Within r2SCAN, beta-manganese dioxide (P42/mnm) is found to have a magnetization M of 0.0 μB/atom.
Within PBEsol, alpha-manganese(II) sulfide (remark: not the ground state) is found to have a magnetization M of 2.1 μB/atom.